Simulation summary

- KAuCdSe$_{2}$ in P-1, point defect Ca$_{K}$, 1/6 substitution: HSE (remark: doubtful: it includes the strain energy of another functional's geometry) substitution energy E$_{sub}$ 0.5 eV
- rutile VO2 in P42/mnm, (110) surface, 12.8 Å film: HSE (remark: doubtful) calculated band gap 0.7 eV; vs measured: bulk VO2 (P21/c): band gap 0.7 eV (300 K)
- ZrS in P4/nmm, Pd substituting for Zr, 1 in 16: r2SCAN+SOC (remark: doubtful: it includes the strain energy of another functional's geometry) substitution energy E$_{sub}$ 1.2 eV
- AmCl3 in P63/m, neutral Am vacancy, 24-atom cell: PBEsol+U total spin moment per cell 27.07 μB, highest spin magnetic moment among all atomic sites 5.650 μB
- WCo$_{3}$, slab cut parallel to the (100) plane, ~8 Å thick ({0001} of the parent hexagonal lattice): GGA-PBEsol unit cell dimension a 4.400 Å, b-axis length 5.054 Å, average nearest-neighbour interatomic distance 2.436 Å, separation of the outermost nuclei along the surface normal 6.052 Å
- LaOsGe$_{3}$ in I4mm, (100) facet, thickness t = 8.8 Å: rMS-RPBEl E$_{vac}$ − E$_{F}$ 4.1 eV
- ScRu2Bi, (110) film, about 9 Å thick: HSE (remark: doubtful) N(E) within ~0.2 eV of E$_{F}$ 0.282 states/eV per atom
- Ni in Fm-3m, (111) surface, 10.0 Å film: r²SCAN (remark: doubtful: it includes the strain energy of another functional's geometry) specific surface energy 2.1 J m⁻²; vs measured: Ni (fcc, Fm-3m): mean surface energy 1.8 J/m²
- Cu3Si in Pm-3m: r²SCAN atomic volume 12 Å3/atom
- Ag2GeS2Te in Imm2, (010) surface, 5.9 Å film: PBEsol+D3(BJ) electron affinity χ 4.7 eV
- NiAl$_{5}$ in P4/mmm, (110) facet, thickness t = 3.9 Å: HLE17 E$_{vac}$ − E$_{F}$ 5.0 eV
- Ba$_{3}$SnO in Imma, neutral point defect V$_{O}$, 30-atom cell, μ$_{i}$ = μ$_{i}$(pure element): HSE (remark: doubtful: it includes the strain energy of another functional's geometry) formation energy E$_{f}$ 6.3 eV